According to DFT-r2SCAN, tetragonal CaLaCo$_{4}$Ge$_{4}$ in #123 has an elastic modulus C$_{33}$ of 139.0 GPa, an elastic modulus C$_{44}$ of 79.74 GPa, a ν$_{VRH}$ of 0.243, a polycrystalline P-wave velocity of 5.332 km s⁻¹, a v$_{t}$ (polycrystal) of 3.108 km s⁻¹ and an elastic Debye temperature θ$_{D}$ of 403.2 K. At the rVV10 level, CBr2Se4 in Pna21 (at 1.5 GPa) shows a softest optical mode frequency at q = 0 (negative if unstable) of 19.26 cm⁻¹. According to DFT-r2SCAN, trigonal Pt$_{2}$ZnGe$_{2}$ in #164 (at 6 GPa) has a V/N of 16 Å^3/atom. At the PET-OMat-S (machine-learned potential) level, trigonal NaTiS$_{2}$ in #164 shows a compression modulus of 54 GPa. According to r2SCAN+D3(BJ), trigonal TiP$_{2}$O$_{6}$F$_{2}$ in #147 (at 1 GPa) has a computed E$_{g}$ (direct) of 3.713 eV. At the DFT-HSE06 level, monoclinic InGa$_{5}$P$_{2}$As$_{4}$ in #6 (+2.4% biaxial strain in the (001) plane, other dimensions held) shows an effective mass of electrons of 0.06 m0. At the DFT-HSE06 level, orthorhombic SrCd$_{6}$ZnAg$_{3}$ in #38 (at 4 GPa) shows a V/N of 21 Å^3/atom. According to DFT-r2SCAN, cubic UPtCu$_{4}$ in #216 has a ν$_{VRH}$ of 0.327, a polycrystalline P-wave velocity of 4.505 km s⁻¹, a v$_{t}$ (polycrystal) of 2.283 km s⁻¹ and an elastic Debye temperature θ$_{D}$ of 315.4 K. At the DFT-r2SCAN level, Cu2ZnGeS4 in No. 40 shows a V/N of 19 Å^3/atom. According to SCAN, trigonal BaCrPO$_{6}$ in #149 has a hole eff. mass (directional harmonic avg.) of 1.640 m0 and a highest spin moment of any atom of 1.142 Bohr magnetons. At the mTASK level, cubic TiTcPtAl in #216 (remark: doubtful) shows an effective mass of electrons of 0.16 m0. According to DFT-HSE06, Zn2Cd3S3Se2 in Imm2 has a computed energy gap of 2.0 eV. According to PBEsol+DMFT, hexagonal PtNi$_{7}$ in #187 has a highest long-lived on-site d-electron moment in the paramagnetic (PM) phase of 0.459 Bohr magnetons, a largest equal-time local magnetic moment of any d shell of 1.051 Bohr magnetons and a quasiparticle mass enhancement factor m*/m$_{b}$ of 2.316. According to PET-OMAD-S (machine-learned potential), monoclinic La$_{4}$SbP$_{2}$S in #10 has a formation energy from the elements of -1.5 eV per atom. At the DFT (LDA) level, orthorhombic Fe$_{2}$BC$_{3}$ in #42 (on the lattice of Ru2BC3) shows a magnetic moment of 0.7 μB/atom. According to DFT-r2SCAN, trigonal AuPd$_{5}$Sn$_{6}$ in #164 has a density ρ of 9.685 g cm⁻³, a mean nearest-neighbour distance of 2.750 Å, an a-axis length of 4.114 Å, a unit-cell parameter c of 16.86 Å and a Pd-site bond length averaged over the 8 nearest neighbours of 2.759 Å.